Calculated properties

| Crystal | Symmetry | Theory | Remark | Result |
|---|---|---|---|---|
| YNi2Ge2 | I4/mmm | r2SCAN + Boltzmann transport | this method missed its lab check | phonon-limited resistivity at 373 K (along a) 37.5 μΩ cm; phonon-limited resistivity at 373 K (along c) 19.4 μΩ cm; phonon-limited resistivity at 373 K (averaged over directions) 28.6 μΩ cm |
| Al3Ni | Pnma | RPBE + Boltzmann transport | the same calculation in r2SCAN missed its lab check | phonon-limited resistivity at 373 K (along a) 19.7 μΩ cm; phonon-limited resistivity at 373 K (along b) 15.3 μΩ cm; phonon-limited resistivity at 373 K (along c) 19.5 μΩ cm; phonon-limited resistivity at 373 K (averaged over directions) 17.9 μΩ cm |
| hexagonal tungsten monocarbide | P-6m2, no. 187 | PBEsol + Boltzmann transport | the same calculation in r2SCAN missed its lab check | phonon-limited resistivity at 373 K (along a) 15.5 μΩ cm; phonon-limited resistivity at 373 K (along c) 15.9 μΩ cm; phonon-limited resistivity at 373 K (averaged over directions) 15.6 μΩ cm |
| D022-TiGa3 | I4/mmm, no. 139 | PBEsol + Boltzmann transport | the same calculation in r2SCAN missed its lab check | phonon-limited resistivity at 373 K (along a) 14.4 μΩ cm; phonon-limited resistivity at 373 K (along c) 16.1 μΩ cm; phonon-limited resistivity at 373 K (averaged over directions) 14.9 μΩ cm |
| Ti3SiC2 (titanium silicocarbide) | P6_3/mmc, no. 194 | RPBE + Boltzmann transport | the same calculation in r2SCAN missed its lab check | phonon-limited resistivity at 373 K (along a) 23.3 μΩ cm; phonon-limited resistivity at 373 K (along c) 31.1 μΩ cm; phonon-limited resistivity at 373 K (averaged over directions) 25.4 μΩ cm |
| RhSi (rhodium monosilicide) | Pnma, no. 62 | RPBE + Boltzmann transport | the same calculation in r2SCAN missed its lab check | phonon-limited resistivity at 373 K (along a) 346 μΩ cm; phonon-limited resistivity at 373 K (along b) 35.8 μΩ cm; phonon-limited resistivity at 373 K (along c) 95.0 μΩ cm; phonon-limited resistivity at 373 K (averaged over directions) 72.6 μΩ cm |
| Zr4Al3 | P6/mmm, no. 191 | r2SCAN+SOC + Boltzmann transport | the same calculation in r2SCAN missed its lab check | phonon-limited resistivity at 373 K (along a) 38.8 μΩ cm; phonon-limited resistivity at 373 K (along c) 19.4 μΩ cm; phonon-limited resistivity at 373 K (averaged over directions) 29.1 μΩ cm |
| Ti2InC | P6_3/mmc, no. 194 | r2SCAN + Boltzmann transport | this method missed its lab check | phonon-limited resistivity at 373 K (along a) 11.6 μΩ cm; phonon-limited resistivity at 373 K (along c) 56.6 μΩ cm; phonon-limited resistivity at 373 K (averaged over directions) 15.8 μΩ cm |